crystal, space group, case, observed, functional, remark, surface formation energy [J m⁻²]
BaMgGaSn2(100), "I-4m2, no. 119", thickness t = 7.0 Å, -, DFT-PBEsol, -, 0.66
NiBi2(110), "Pa-3, no. 205", thickness t = 9.2 Å, -, r2SCAN+rVV10, doubtful: it includes the strain energy of another functional's geometry, 0.74
Ti4NbGa3(100), "I4/mcm, no. 140", thickness t = 10.1 Å, -, DFT-r2SCAN, -, 2.14
PdTl2F6(10-10), "P-3m1, no. 164", thickness t = 10.2 Å, -, DFT-r2SCAN, -, 0.19
YMn2Ge2(100), "I4/mmm, no. 139", thickness t = 3.9 Å, -, PET-OMat-S (machine-learned potential), -, 1.52
MgPtIn, F-43m, "(110) surface, 8.9 Å film", -, DFT-r2SCAN, -, 0.97
InAl3P2Sb2, R3m, "(11-20) surface, 4.2 Å film", -, DFT-r2SCAN, -, 0.53
SrCa2Ga(110), "P4/mmm, no. 123", thickness t = 10.6 Å, -, DFT-PBEsol, -, 0.51
AcHO2(100), "P2_1, no. 4", thickness t = 17.0 Å, -, MS2, doubtful: it includes the strain energy of another functional's geometry, 0.53
Li5CuO4(100), "P-1, no. 2", thickness t = 9.9 Å, -, DFT-PBEsol, -, 0.60
Fe3Ni7(110), "C2/m, no. 12", thickness t = 13.4 Å, -, EAM (force field), -, 2.05
Mg3Pd4Al2(0001), "P-3m1, no. 164", thickness t = 8.4 Å, -, EAM (force field), -, 0.70
InP(001), "P4_2/mnm, no. 136", thickness t = 14.6 Å, "InP (F-43m): surface energy 0.86 J/m² ((110) face, fracture surface energy)", PET-MAD-S 1.6 (machine-learned potential), -, 0.71
MgCd3S2Se2(11-20), "R3m, no. 160", thickness t = 8.4 Å, -, DFT-HSE06, -, 0.36
LaPdAgSn2(100), "P4/nmm, no. 129", thickness t = 4.6 Å, -, DFT-HSE06, doubtful: it includes the strain energy of another functional's geometry, 0.97
WPt5Cu4(110), "P4/mmm, no. 123", thickness t = 5.9 Å, -, EAM (force field), -, 2.38
BaCu2Si(100), "Pmmn, no. 59", thickness t = 6.2 Å, -, DFT-HSE06, doubtful: it includes the strain energy of another functional's geometry, 0.89
TiNi2CuAl2, Amm2, "(010) surface, 6.3 Å film", -, HISS, doubtful: it includes the strain energy of another functional's geometry, 1.64
Ti5In2Sb, I4/mmm, "(100) surface, 6.2 Å film", -, DFT-PBEsol, -, 1.53
Hf3ZrC2N2(010), "C2/m, no. 12", thickness t = 6.5 Å, -, DFT-HSE06, doubtful: it includes the strain energy of another functional's geometry, 3.42
Au2CuSn4(001), "C2/m, no. 12", thickness t = 11.7 Å, -, PET-OMAD-S (machine-learned potential), -, 0.53
Ca3InO(11-20), "P6_3/mmc, no. 194", thickness t = 13.7 Å, -, MACE-MPA-0 (machine-learned potential), -, 0.72
MnFe3Co(010), "Cm, no. 8", thickness t = 3.9 Å, -, DFT-PBEsol, -, 2.87
Rh2Pt3, I4/mmm, "(110) surface, 7.7 Å film", -, BEEF-vdW, doubtful: it includes the strain energy of another functional's geometry, 1.99
CsBeF3, P212121, "(001) surface, 6.5 Å film", -, HISS, doubtful: it includes the strain energy of another functional's geometry, 0.11
AgInHfS3(110), "Cmcm, no. 63", thickness t = 10.5 Å, -, DFT-PBEsol, -, 0.53
Y2Pt2In3(001), "C2/m, no. 12", thickness t = 6.8 Å, -, DFT-HSE06, doubtful: it includes the strain energy of another functional's geometry, 1.06
NiBi2O6, P42/mnm, "(001) surface, 9.8 Å film", -, PET-OMat-S (machine-learned potential), -, 1.61
Sc6Sn2O(0001), "P-3m1, no. 164", thickness t = 20.4 Å, -, DFT-r2SCAN, -, 1.29
CsRb4I5(001), "Immm, no. 71", thickness t = 13.0 Å, -, r2SCAN+D3(BJ)+SOC, doubtful: it includes the strain energy of another functional's geometry, 0.23
RbO4I(001), "I4_1/a, no. 88", thickness t = 9.7 Å, -, BLYP, doubtful: it includes the strain energy of another functional's geometry, 0.07
Ni2Cu13(100), "P-1, no. 2", thickness t = 8.1 Å, -, PET-OMat-S (machine-learned potential), -, 1.80